DFT results

Formula	Space group	Method	Result
NpBaCs2F8	I-4m2	r2SCAN+U	magnetic polarization J 0.14 T
PtCuSr2O6	P2_1/c	r2SCAN	magnetic polarization J 0.29 T; spin polarisation at the Fermi level -99 %
Fe2Sr3GeO9	P-3m1	r2SCAN+U	magnetic polarization J 0.57 T; spin polarisation at the Fermi level -39 %
Ba4FePu3O12	P-1	r2SCAN+U	magnetic polarization J 0.51 T
PtNi15Ge4	P4/mmm	r2SCAN	magnetic polarization J 0.22 T; spin polarisation at the Fermi level -67 %
SrCoGe2	R-3m	r2SCAN	magnetic polarization J 0.13 T; spin polarisation at the Fermi level -47 %
GdTl2P2S7	C2/m	r2SCAN+rVV10	magnetic polarization J 0.27 T
Ta6NbCo6	R-3m	r2SCAN	magnetic polarization J 0.076 T; spin polarisation at the Fermi level -10 %
Ra2YPtO6	Fm-3m	r2SCAN	magnetic polarization J 0.077 T; spin polarisation at the Fermi level -99 %
Co7Ba6F26	Cm	r2SCAN+U	magnetic polarization J 0.063 T
β-TiNaP2O7	-	r2SCAN+U	magnetic polarization J 0.087 T
BeCeRbSe3	P2_1/m	r2SCAN+rVV10	magnetic polarization J 0.065 T